When Si-Si bond cleavage in Si(SiH3)2(OH)-SiH3 (a cluster model of silicon) by OH⁻ in aqueous solution (associative attack at 1 molar etchant, with 3 more water molecules included explicitly) is calculated with PBE0-D3(BJ)/SMD//B3LYP-D4 (remark: this method missed its lab check), the overall free-energy barrier ΔG‡ (25 °C, largest climb from the reactants or any earlier minimum) is 56.6 kJ mol⁻¹ and the log10 of the reaction rate per bond in 1/s from the Eyring equation at 25 °C with 1 M etchant is 2.9.

We ran ωB97M-V/C-PCM//B3LYP-D4 on the aqueous cleavage of the Si-O bond of Si(CH2SiH3)(OH)2-OSiH3 (a cluster model of a low-k film or a silane's monolayer) by HF with H3O⁺ (extra explicit H2O: 3, etchant: 1 mol/L, preassociated, mechanism: associative, path: alternative to lowest found) (remark: this method missed its lab check) and found that its overall free-energy barrier ΔG‡ (25 °C, largest climb from the reactants or any earlier minimum) is 72.8 kJ mol⁻¹.

We ran r2SCAN-D4/SMD//B3LYP-D4 on the aqueous cleavage of the Si-O bond of SiF3-OSi(OSiH3)3 (a cluster model of SiO2) by acid hydrolysis with H3O⁺ (3 further explicit waters, etchant at 1 mol/L, associative path) (remark: this method missed its lab check; probably too high, as the hydronium must stay beside the bond) and found that its overall free-energy barrier ΔG‡ (25 °C, largest climb from the reactants or any earlier minimum) is 63.7 kJ mol⁻¹ and its log10 of the reaction rate per bond in 1/s from the Eyring equation at 25 °C with 1 M etchant is 1.6.

When the aqueous cleavage of the Sn-O bond of Sn(OH)2F-OSn(OH)3 (a cluster model of SnO2) by acid hydrolysis with H3O⁺ (3 further explicit waters, etchant at 1 mol/L, hydrolysis) is calculated with LC-ωPBE-D3(BJ)/SMD//B3LYP-D4 (remark: this method missed its lab check; the metal has fewer neighbors than in many solids, so may react far more easily than its film; the metal may hold too few waters; ωB97M-V's barriers on metals are below measured ones; forms with a further bridge, which can be much lower, were left out), the overall free-energy barrier ΔG‡ (25 °C, largest climb from the reactants or any earlier minimum) is 44.1 kJ mol⁻¹ and the log10 of the reaction rate per bond in 1/s from the Eyring equation at 25 °C with 1 M etchant is 5.1.